## Co3FeSe8 (P2/m)
r²SCAN+rVV10 results
max. atomic moment: 1.16 μB
saturation magnetic polarisation J_s: 0.17 T
unsigned degree of spin polarisation at E_F: 100 %
energy change from FM to the most stable non-FM ordering: 43 meV per magnetic atom